Simulation summary

With TASK, we obtain for oxygen interstitial close to the amorphous Al₂O₃/amorphous InGa₃Zn₂O₈ interface (0.2 Å into the amorphous Al2O3 from interface 1, bonded to 1 Ga + 1 O at charge +1, bonded to 2 Ga + 1 Zn at charge -2) (remark: one site in one model; its depth differs with its charge; the same calculation in HSE06 missed its lab check) a defect level (0/-2) above EV of a-InGa₃Zn₂O₈ of 1.05 eV.
Calculations on N_O near the a-HfO₂/a-InGa₃Zn₂O₈ interface (0.1 Å into the amorphous InGa3Zn2O8 from interface 1, at a site bonded to 2 Hf + 1 In) with TASK (remark: one site in one model; a metastable level in HSE06; includes a wider rearrangement of the stack; not converged with the cell's size; the same calculation in HSE06 missed its lab check) yield a defect level (0/-1) above EV of a-InGa₃Zn₂O₈ of 1.41 eV.